{"formula": "cubic Ag", "sg": "Fm-3m", "case": "under (111)[1-10] shear, all other stress components relaxed", "xc": "RPBE", "remark": "so low a stress is rough, and there may be a later peak", "shear stress based on instantaneous area at a shear strain γ of 17.5% [GPa]": 1.07}
{"formula": "orthorhombic Mo2C", "sg": "Pbcn", "case": "ζ-Fe2N type, a < c < b, (010)[100] shear, other stresses relaxed", "xc": "r2SCAN", "shear stress based on instantaneous area at a shear strain γ of 1.4% [GPa]": 2.65, "shear stress based on instantaneous area at a shear strain γ of 3.5% [GPa]": 6.56, "shear stress based on instantaneous area at a shear strain γ of 7% [GPa]": 12.7, "shear stress based on instantaneous area at a shear strain γ of 10.5% [GPa]": 18.0, "shear stress based on instantaneous area at a shear strain γ of 14% [GPa]": 21.9}
{"formula": "hexagonal InP", "sg": "P63mc", "case": "wurtzite phase, under pure shear stress on the (0001) plane in the [1-100] direction", "xc": "PBEsol", "shear stress based on instantaneous area at a shear strain γ of 1.4% [GPa]": 0.36, "shear stress based on instantaneous area at a shear strain γ of 3.5% [GPa]": 0.92, "shear stress based on instantaneous area at a shear strain γ of 7% [GPa]": 1.81, "shear stress based on instantaneous area at a shear strain γ of 10.5% [GPa]": 2.64, "shear stress based on instantaneous area at a shear strain γ of 14% [GPa]": 3.36, "shear stress based on instantaneous area at a shear strain γ of 17.5% [GPa]": 3.97}
{"formula": "cubic BaF2", "sg": "Fm-3m", "case": "fluorite structure, (001)[100] shear, other stress components relaxed", "xc": "PBEsol", "shear stress based on instantaneous area at a shear strain γ of 1.4% [GPa]": 0.37, "shear stress based on instantaneous area at a shear strain γ of 3.5% [GPa]": 0.91, "shear stress based on instantaneous area at a shear strain γ of 7% [GPa]": 1.81, "shear stress based on instantaneous area at a shear strain γ of 10.5% [GPa]": 2.73, "shear stress based on instantaneous area at a shear strain γ of 14% [GPa]": 3.62, "shear stress based on instantaneous area at a shear strain γ of 17.5% [GPa]": 4.50}
{"formula": "PtAl2", "sg": "Fm-3m", "case": "fluorite-type structure, in shear on (111) along [1-10], other stresses relaxed", "xc": "r2SCAN", "remark": "past the first instability in r2SCAN", "shear stress based on instantaneous area at a shear strain γ of 10.5% [GPa]": 3.15, "shear stress based on instantaneous area at a shear strain γ of 11.4% [GPa]": 3.23, "shear stress based on instantaneous area at a shear strain γ of 12.2% [GPa]": 3.21, "shear stress based on instantaneous area at a shear strain γ of 14% [GPa]": 2.83}
{"formula": "cubic Ru", "sg": "Fm-3m", "case": "under (001)[100] shear, all other stress components relaxed", "xc": "RPBE", "shear stress based on instantaneous area at a shear strain γ of 1.4% [GPa]": 3.21, "shear stress based on instantaneous area at a shear strain γ of 3.5% [GPa]": 8.04}
{"formula": "cubic AlAs", "sg": "F-43m", "case": "under (111)[-1-12] shear, all other stress components relaxed", "xc": "r2SCAN", "remark": "past the first instability in r2SCAN", "shear stress based on instantaneous area at a shear strain γ of 31.5% [GPa]": 12.5, "shear stress based on instantaneous area at a shear strain γ of 35% [GPa]": 12.1}
{"formula": "SiO2", "sg": "P41212", "case": "α-cristobalite structure, in shear on (001) along [010], other stresses relaxed", "xc": "r2SCAN", "remark": "past the peak, where the crystal may have given way", "shear stress based on instantaneous area at a shear strain γ of 7% [GPa]": 1.91}
{"formula": "cubic Ni3Al", "sg": "Pm-3m", "case": "L12, (111)[-1-12] shear, remaining stress components relaxed to zero", "xc": "RPBE", "shear stress based on instantaneous area at a shear strain γ of 1.4% [GPa]": 0.85, "shear stress based on instantaneous area at a shear strain γ of 3.5% [GPa]": 2.23, "shear stress based on instantaneous area at a shear strain γ of 7% [GPa]": 4.79, "shear stress based on instantaneous area at a shear strain γ of 10.5% [GPa]": 7.45, "shear stress based on instantaneous area at a shear strain γ of 14% [GPa]": 9.99}
{"formula": "monoclinic Cu6Sn5", "sg": "C2/c", "case": "η′-phase structure, axes b < c < a, β = 98°, in shear on (100) along [010], other stresses relaxed", "xc": "RPBE", "shear stress based on instantaneous area at a shear strain γ of 19.2% [GPa]": 4.48, "shear stress based on instantaneous area at a shear strain γ of 21% [GPa]": 4.44, "shear stress based on instantaneous area at a shear strain γ of 24.5% [GPa]": 3.46}